Task: estimate the HSE06 result for HfBiSb (P4/nmm, no. 129) (m/n superlattice, m = 1, n = 1).
Answer: average volume per atom 25.7 Å³ per atom